Simulation summary

crystal  symmetry  method  result
CuPd3Mg4  Cmmm, No. 65  PET-MAD-S 1.6 (machine-learned potential)  arithmetic mean of the Voigt and Reuss shear moduli 29.49 GPa; Hill Young's modulus E_H 79.33 GPa; highest Gamma-point phonon wavenumber of the calculated cell 309.9 1/cm; total-energy difference E − E(ordered I4/mmm) 0.800 meV/atom; VRH Poisson's ratio 0.345; longitudinal wave speed c_L in a polycrystal 4.413 km/s
Na4Co7O16  P21  PET-OMat-S (machine-learned potential)  arithmetic mean of the Voigt and Reuss shear moduli 34.94 GPa; Hill Young's modulus E_H 93.29 GPa; VRH Poisson's ratio 0.335; longitudinal wave speed c_L in a polycrystal 5.808 km/s; transverse sound velocity v_t of the polycrystalline aggregate 2.894 km/s; Debye temperature Θ_D from the average sound velocity 432.0 K